First-principles data

Within HSE06 on r2SCAN geometries, an O atom (bonded to 2 In and 1 Zn; 2.97 Å from the defect) at an O vacancy (charge +2; the missing O was bonded to 1 In and 3 Zn; nearest metals Zn at 2.2 Å, Zn at 2.4 Å, Zn at 2.4 Å, In at 2.6 Å and Zn at 3.1 Å) in a-InZnO (In:Zn = 1:3) (remark: such values missed their lab check; a learned potential made the glass; the sign means little, as η is near 1) is found to have a quadrupole coupling C_Q of ¹⁷O of 6.10 MHz.
Within r2SCAN, an O atom (bonded to 1 Ga and 2 Zn; 2.90 Å from the defect) at an O vacancy holding two H (charge 0; as two H on metals; the missing O was bonded to 1 Ga and 2 Zn; nearest metals Ga at 1.9 Å, Zn at 1.9 Å, Zn at 2.1 Å, Zn at 3.1 Å and Ga at 3.3 Å) in amorphous mixed oxide of indium, gallium and zinc in the atomic proportions 1:1:2 (remark: such values missed their lab check; a learned potential made the glass) is found to have a quadrupole coupling C_Q of ¹⁷O of 4.26 MHz and a field-gradient asymmetry η of 0.43.